When Ti2Cr2ZnSi7 [C2/c, no. 15] is calculated with DFT-r2SCAN, the energy of formation is -0.25 eV per atom. When YbMgSi [Pnma, no. 62] is calculated with DFT-r2SCAN, the energy of formation is -0.53 eV per atom. We ran DFT-r2SCAN on KW2N3 [P-6m2, no. 187] and found that its energy of formation is -0.55 eV per atom. We ran DFT-r2SCAN on Ni4Ga2Ge5 [R-3m, no. 166] and found that its energy of formation is -0.20 eV per atom. When Sn7Ge15IrO44(PO4) [P1] is calculated with r2SCANh, the energy of formation is -1.75 eV per atom. We ran r2SCAN+rVV10 on K2PbTi2O6 [I4/mmm, no. 139] and found that its energy of formation is -2.61 eV per atom. We ran DFT-PBEsol on Zr2SnO2 [I4/mmm] and found that its energy of formation is -2.11 eV per atom. We ran DFT-HSE06 on Tb7BiO12 [Pcca, no. 54] and found that its energy of formation is -3.35 eV per atom. In experiments on BP (F-43m), the formation enthalpy is -27.6 kcal/mol (cubic, 298 K). We ran r2SCAN+rVV10 on zinc-blende BP [F-43m] and found that its energy of formation is -0.49 eV per atom. We ran DFT-r2SCAN on MnCo2Ir6 [Cmcm, no. 63] and found that its energy of formation is -0.03 eV per atom. When HgZr3N2 [P-6m2, no. 187] is calculated with DFT-r2SCAN, the energy of formation is -1.34 eV per atom. We ran DFT-r2SCAN on Ba13Bi11O36 [P-1, no. 2] and found that its energy of formation is -2.03 eV per atom. We ran r2SCAN+rVV10 on HfSb2S5 [R-3m, no. 166] and found that its energy of formation is -0.81 eV per atom. When HoHfPt6 [P4/mmm, no. 123] is calculated with DFT-r2SCAN, the energy of formation is -1.16 eV per atom. When La5Nd3O12 [I2_13, no. 199] is calculated with DFT-HSE06, the energy of formation is -3.51 eV per atom. We ran DFT-r2SCAN on DyIn3O6 [Pcca, no. 54] and found that its energy of formation is -2.35 eV per atom. When Ti2Tl2N [P6_3/mmc, no. 194] is calculated with DFT-r2SCAN, the energy of formation is -0.77 eV per atom. When Lu2Hf2N3 [R-3m, no. 166] is calculated with DFT-r2SCAN, the energy of formation is -1.75 eV per atom. We ran DFT-r2SCAN on Ba5AcZn2Ta4O18 [P2/m, no. 10] and found that its energy of formation is -3.10 eV per atom. When CsZr4Te2 [Cmcm, no. 63] is calculated with rev-vdW-DF2, the energy of formation is -0.57 eV per atom. When Ca3Mg2Te5 [P63/mmc] is calculated with r2SCAN+rVV10, the energy of formation is -1.53 eV per atom. When Th4Co17Ir3 [P-62m, no. 189] is calculated with DFT-r2SCAN, the energy of formation is -0.21 eV per atom. We ran DFT-r2SCAN on Zr4Tl2C3 [P-3m1] and found that its energy of formation is -0.73 eV per atom. We ran DFT-r2SCAN on AlW2O6 [P-1, no. 2] and found that its energy of formation is -2.46 eV per atom.